First-principles data

r2SCAN+rVV10 predicts that C4H3N5 in P21/c has an average C Bader charge of 0.67 e, an average H Bader charge of 0.14 e and an average N Bader charge of -0.62 e.

r2SCAN meta-GGA gives Ga$_{2}$Ti$_{5}$Sb$_{2}$ in Cmce, No. 64 an average Ti Bader charge of 1.19 e, an average Ga Bader charge of -1.50 e and an average Sb Bader charge of -1.47 e.

r2SCAN+U predicts that Pu$_{3}$AcTl$_{2}$O$_{12}$ in C2/m, No. 12 has an average Tl Bader charge of 0.85 e, an average Ac Bader charge of 2.36 e, an average Pu Bader charge of 2.73 e and an average O Bader charge of -1.02 e.

r2SCAN meta-GGA gives NdCu4Al8 in I4/mmm an average Nd Bader charge of 1.21 e, an average Cu Bader charge of -1.38 e and an average Al Bader charge of 0.54 e.